Computed values

[RPBE ΔSCF on r²SCAN+rVV10 geometries] clean Ru(0001), surface Ru atom (bonded to H and 9 Ru, and to Si of the adsorbate; 0.1 Å above the adsorbate-free surface's top heavy atom; one of 3 alike) beside intact adsorbed SiH3, coverage = 0.99/nm2 (remark: its lab check passed, but had no case like this; at best metastable, as a reacted form is lower): Ru 3d5/2 core-electron binding energy (CEBE) from EF on a scale anchored to one measured line = 279.72 eV, binding energy offset of the ruthenium 3d5/2 photoemission peak from the substrate's own peak = -0.27 eV
[r²SCAN ΔSCF on r²SCAN+rVV10 geometries] clean RuAl(110), surface Ru atom (bonded to 6 Al and 4 Ru, and to Cl of the adsorbate; level with the adsorbate-free surface's top heavy atom; one of 4 alike) beside intact adsorbed TiCl4, coverage = 1.00/nm2 (remark: its lab check passed, but had no case like this; partly dissociated, with a bond stretched by over 18%; its calibration, in a metal, may not carry over; at best metastable, as a reacted form is lower): Ru 3d5/2 core-electron binding energy (CEBE) from EF on a scale anchored to one measured line = 278.60 eV
[RPBE ΔSCF on r²SCAN+rVV10 geometries] clean W(110), Ru atom (bonded to 4 W of the surface) of reacted RuO4 (split into Ru (on W) and 4 × O (on W)), coverage = 0.88/nm2 (remark: its lab check passed, but had no case like this; its calibration, in a metal, may not carry over; other products may be lower; less sure for a transition metal in a compound): Ru 3d5/2 core-electron binding energy (CEBE) from EF on a scale anchored to one measured line = 278.94 eV
[PBEsol ΔSCF on r²SCAN+rVV10 geometries] Mo(110)-(2×1)-O (θ = 1/2, 3-fold hollow sites), Ru atom (bonded to 4 O) of intact adsorbed RuO4, coverage = 0.89/nm2 (remark: its lab check passed, but had no case like this; partly dissociated, with a bond stretched by over 18%; its calibration, in a metal, may not carry over; at best metastable, as a reacted form is lower; a bond of the surface opens; less sure for a transition metal in a compound): Ru 3d5/2 core-electron binding energy (CEBE) from EF on a scale anchored to one measured line = 281.01 eV
[HSE06 ΔSCF on r²SCAN+rVV10 geometries] α-cristobalite SiO2 (101) with silanol number αOH = 4.9 nm⁻² (single silanols), Ru atom (in HRu; bonded to H, and to 3 O of the surface) of the adsorbed product of the step O-Ru(C5H5)* + H2 → O-RuH* + CpH (earlier: RuCp2 binds at O-H and loses Cp as CpH), coverage = 0.61/nm2 (remark: its lab check passed, but had no case like this; its calibration, in a metal, may not carry over; the product may have lower forms; about the mean of a spin-split line; less sure for a transition metal in a compound): Ru 3d5/2 core-electron binding energy (CEBE) from the adsorbate-free substrate's vacuum level on a scale anchored to one measured line = 286.59 eV